Computed values

formula & symmetry & functional & K_0 [GPa] \\
\hline
Zr₃Zn₅ & P4/mmm, No. 123 & r²SCAN+rVV10 & 107 \\
Sr8Ca18MgO27 & R-3m & r²SCAN & 109 \\